Calculated properties

1. C1 Hf2 N2 V1 (space group Cm): PET-OMat-S (machine-learned potential) lowest optical phonon at the zone centre (negative if imaginary) 124.9 cm⁻¹
2. Y2ZnAl (space group P4/mmm): DFT (PBEsol) lowest optical phonon at the zone centre (negative if imaginary) 117.0 cm⁻¹, resistivity from phonons at 300 K (in the basal plane) 38.15 μΩ cm, resistivity from phonons at 300 K (along c) 41.41 μΩ cm, electron-phonon coupling constant λ 0.340, electrons' mean free path at 300 K 5.655 nm